First-principles data

Formula	Case	Method	Remark	Threshold recoil energy at which the Si leaves as SiN [eV]
rearranged form of bare β-Si3N4(0001)	recoil ejection of Si from the surface, kick along the outward normal to the Si atom, which has 3 Si-N bonds to the surface and lies 0.66 Å below the highest atom, 1.50 nm² cell at 0 K	r2SCAN molecular dynamics	not checked against measurements; a weaker kick sends it skimming sideways, and might free it in the end	17.4